With r2SCAN+rVV10, we obtain for K2MnP2S6 [P21/c] a 3p-projected electron count per K site in the occupied bands of 6.0, a VBM-referenced center of mass of the occupied K 3p partial DOS of -13.43 eV, a 3d-projected electron count per Mn site in the occupied bands of 5.3, a VBM-referenced center of mass of the occupied Mn 3d partial DOS of -2.60 eV, a 3p-projected electron count per P site in the occupied bands of 2.9 and a 3p-projected electron count per S site in the occupied bands of 4.7. With DFT-r2SCAN, we obtain for YScCu2Si2 [P-3m1, #164] a 3p-projected electron count per Si site in the occupied bands of 3.5 and a Si 3p-band center vs. EF (occupied states) of -2.92 eV. Calculations on MgGa2SiAs4 [I-42m, #121] with DFT-r2SCAN yield a 4p-projected electron count per As site in the occupied bands of 3.9 and a VBM-referenced center of mass of the occupied As 4p partial DOS of -2.62 eV. With r2SCAN+rVV10, we obtain for C6H16Cl6HfN2S2 [P21/c, #14] a 2p-projected electron count per N site in the occupied bands of 2.6, a VBM-referenced center of mass of the occupied N 2p partial DOS of -4.71 eV, a 1s-projected electron count per H site in the occupied bands of 0.6, a VBM-referenced center of mass of the occupied H 1s partial DOS of -4.76 eV, a 5d-projected electron count per Hf site in the occupied bands of 2.0 and a VBM-referenced center of mass of the occupied Hf 5d partial DOS of -2.08 eV. Calculations on La3Ru2Au [P4/mmm, #123] with DFT-r2SCAN yield a 5d-projected electron count per La site in the occupied bands of 2.2, a La 5d-band center vs. EF (occupied states) of -2.21 eV, a 4f-projected electron count per La site in the occupied bands of 0.2, a La 4f-band center vs. EF (occupied states) of -1.56 eV, a 4d-projected electron count per Ru site in the occupied bands of 7.4 and a Ru 4d-band center vs. EF (occupied states) of -1.66 eV. Calculations on GdAgTl [P-6m2, #187] with DFT-r2SCAN yield a 6s-projected electron count per Tl site in the occupied bands of 1.4, a Tl 6s-band center vs. EF (occupied states) of -6.99 eV, a 6p-projected electron count per Tl site in the occupied bands of 2.5 and a Tl 6p-band center vs. EF (occupied states) of -2.03 eV. Calculations on CrGeOS [R3m, #160] with r2SCAN+rVV10 yield a 3d-projected electron count per Cr site in the occupied bands of 4.5, a Cr 3d-band center vs. EF (occupied states) of -2.37 eV, a 4s-projected electron count per Ge site in the occupied bands of 1.6, a Ge 4s-band center vs. EF (occupied states) of -7.10 eV, a 4p-projected electron count per Ge site in the occupied bands of 1.9 and a Ge 4p-band center vs. EF (occupied states) of -3.75 eV. Calculations on YZn2Ge [P4/mmm] with DFT-r2SCAN yield a 4d-projected electron count per Y site in the occupied bands of 2.8, an Y 4d-band center vs. EF (occupied states) of -2.51 eV, a 3d-projected electron count per Zn site in the occupied bands of 10, a Zn 3d-band center vs. EF (occupied states) of -7.48 eV, a 4s-projected electron count per Ge site in the occupied bands of 1.5 and a Ge 4s-band center vs. EF (occupied states) of -8.57 eV.